Computed values

## PbEuTe2 (P4/mmm)
r2SCAN+rVV10 results
me* (∥ ab): 0.20 m_0
me* along c: 0.85 m_0

## CsLiHg₂Br₆ (R3̄, no. 148)
r2SCAN+rVV10 results
me* (∥ ab): 0.45 m_0
me* along c: 0.91 m_0